Simulation summary

Task: estimate the rev-vdW-DF2 result for cyclo[CH(SiCl2)CHCHCHCH] adsorbed on Ni/Si-terminated NiSi(111).
Answer: d(Si_ads–Ni_surf), shortest 2.20 Å, shortest Si_ads–Si_surf distance 2.89 Å, d(Cl_ads–Si_surf), shortest 2.29 Å, d(C_ads–Ni_surf), shortest 2.11 Å, d(C_ads–Si_surf), shortest 1.90 Å and longest Cl-Si bond length in the adsorbate 2.45 Å